crystal & space group & theory & result \\
\hline
Na2CaZn2S4 & C2/m & r²SCAN & electron mass parallel to the b-axis 0.28 m₀; electron effective mass at 25° from the normal to the bc plane 0.29 m₀; me* at 15° from [10−1] 0.34 m₀ \\
Y6Zn5 & Immm & r²SCAN & enthalpy of formation -0.28 eV/atom \\
MnCo2ZnN & P4/mmm & r²SCAN & absorptive part of the interband relative permittivity at 0.5 eV 27; absorptive part of the interband relative permittivity at 0.75 eV 31; absorptive part of the interband relative permittivity at 1 eV 24; absorptive part of the interband relative permittivity at 1.25 eV 17; absorptive part of the interband relative permittivity at 1.5 eV 15; absorptive part of the interband relative permittivity at 2 eV 15 \\
Sr2AgSn2 & C2/m & r²SCAN & real permittivity ε′ at 633 nm 7.6; ε″(633 nm) 18 \\
TiNb2Bi & Cmcm & r²SCAN & net magnetization 0.00 μB per atom \\
Cs3NaAg2H6 & P-3m1 & r²SCAN & main component Vzz of the EFG tensor at H 0.57 ×10²¹ V/m²; hydrogen electric field gradient (EFG) asymmetry parameter 0.13; abs(CQ) for H 0.040 MHz; H NQR frequency ν_NQR (highest line) 0.031 MHz \\
Ag5Au2Ga2 & C2/m & r²SCAN & silver 4d occupation number per atom 9.8; centre of gravity of the occupied Ag 4d states with respect to the Fermi energy -4.86 eV; gold 5d occupation number per atom 9.7; centre of gravity of the occupied Au 5d states with respect to the Fermi energy -4.71 eV; gallium 4s occupation number per atom 1.4; centre of gravity of the occupied Ga 4s states with respect to the Fermi energy -6.66 eV \\
ScRuIrAl & F-43m & r²SCAN & ⟨V_Bader⟩(Sc) 8.9 Å3; ⟨V_Bader⟩(Ru) 20.2 Å3; ⟨V_Bader⟩(Ir) 24.3 Å3; ⟨V_Bader⟩(Al) 5.9 Å3 \\
La6PSe2S3 & C2/m & r2SCAN+rVV10 & real permittivity ε′ at 633 nm -0.55; ε″(633 nm) 1.8 \\
AgTe2 & Pa-3 & r2SCAN+rVV10 & real permittivity ε′ at 633 nm 7.3; ε″(633 nm) 11 \\
SrBi2Se4 & Cmcm & r2SCAN+rVV10 & hole effective mass along c 0.29 m₀; effective hole mass parallel to a 1.4 m₀; hole effective mass along b 1.4 m₀ \\
La2Ni3AlSn4 & P-4m2 & r²SCAN & lightness (L*) 74; CIE 1976 a* coordinate 1; CIELAB b* (+ yellow, − blue) 1; CIELAB chroma C* 1 \\
Na3PbF7 & Cm & r²SCAN & shortest Pb–F distance 2.11 angstrom; shortest Na–F distance 2.26 angstrom \\
SbN2Te2 & C2/m & r2SCAN+rVV10 & main component Vzz of the EFG tensor at Sb 3.91 ×10²¹ V/m²; antimony electric field gradient (EFG) asymmetry parameter 0.01; abs(CQ) for Sb 51.3 MHz; Sb NQR frequency ν_NQR (highest line) 15.4 MHz; main component Vzz of the EFG tensor at N -11.5 ×10²¹ V/m²; nitrogen electric field gradient (EFG) asymmetry parameter 0.01 \\
Ag3SeF & P21/c & r²SCAN & splitting of the top two valence bands 0.01 eV \\
RaY2NiO5 & Immm & r2SCAN+U & shortest Ni–O distance 1.90 angstrom; shortest Y–O distance 2.26 angstrom; shortest Ra–O distance 2.91 angstrom \\
PbGe5Br12 & C2/m & r2SCAN+rVV10 & mean atomic volume 30.1 Å^3/atom \\
Ti2FeRu & P4/mmm & r²SCAN & modulus of rigidity 102 GPa; modulus of elasticity in tension 258 GPa; Poisson ratio (ν) 0.26; crystal density 7.63 g/cm^3; bulk modulus under hydrostatic loading 183 GPa; universal elastic anisotropy index 0.38 \\
CaPd3F9 & Cc & r²SCAN & paramagnetic Curie–Weiss temperature -169 K \\
Cr4Mn2Zn3C3 & C2/c & r²SCAN & density of electronic states at εF 0.45 per eV per atom \\
Ba3Mn2S7 & I4/mmm & r²SCAN & barium 5p occupation number per atom 6.0; centre of gravity of the occupied Ba 5p states with respect to the Fermi energy -12.05 eV; manganese 3d occupation number per atom 5.3; centre of gravity of the occupied Mn 3d states with respect to the Fermi energy -3.25 eV; sulfur 3p occupation number per atom 5.0; centre of gravity of the occupied S 3p states with respect to the Fermi energy -2.15 eV \\
FrBi(CO3)2 & C2/c & r2SCAN shifted to the HSE06 gap+SOC & n∞ 1.78; ion-clamped dielectric constant 3.18; optical constant n at 589 nm 1.82; double refraction at long wavelengths 0.090; refractive-index anisotropy at 589 nm 0.095; νd 34 \\
C7H8BiBr3Te & P21/c & r2SCAN+rVV10 & average electron effective mass 1.60 m₀ \\
RbZn(HSeO3)2Cl & P2/c & r²SCAN & avg. Bader charge (Rb) 0.90 e; avg. Bader charge (Zn) 1.35 e; avg. Bader charge (H) 0.64 e; avg. Bader charge (Se) 2.07 e; avg. Bader charge (Cl) -0.72 e; avg. Bader charge (O) -1.16 e \\